DFT results

Within r²SCAN, the recoil ejection of MgF3 from the surface of fluorinated MgO(111), with 13.1 bridging F per nm² (outward kick normal to the surface on all of MgF3 including shared ligands, 3 Mg-O and 6 F-Mg bonds to the surface, Mg 0.96 Å below the highest atom, A = 0.91 nm², T = 0 K) is found to have a mean length of its Mg-O bonds to the surface (before the kick) of 2.10 Å, a mean length of its F-Mg bonds to the surface (before the kick) of 1.96 Å, a mean Mg-F bond length within the group (before the kick) of 1.96 Å, a total Bader charge of the group (before the kick) of -0.90 e, a Bader charge of the kicked Mg (before the kick) of 1.68 e and a mean Bader charge of the Mg bonded to it (before the kick) of 1.68 e.